Simulation summary

DFT (PBEsol) gives the band of the wag of SiH2 bonded to I and O (mixed with the bend of OH bonded to Si; one mode per cell) at the reacting site after the step O-H* + SiH2I2 → O-SiH2I* + HI on α-cristobalite SiO2(101) with 4.9 single silanols per nm² (1.6 nm² cell) (remark: such values missed their lab check in r2SCAN+rVV10; the product may have lower forms) a vibrational frequency in the harmonic approximation of 826 cm^-1. r2SCAN+rVV10 gives the band of the antisymmetric deformation of CH3 bonded to C (2 modes per cell) at the reacting site after the step Si-H* + Hf(NEtMe)4 → Si-NEtMe* + HfH(NEtMe)3 on dimerized Si(100) slab (2×1 reconstruction, one terminal H per dimer atom) (simulation cell of 1.2 nm²) (remark: the product may have lower forms) an intensity-weighted average harmonic wavenumber of 1481 cm^-1 and a ν̃_harm with H replaced by ²H of 1068 cm^-1.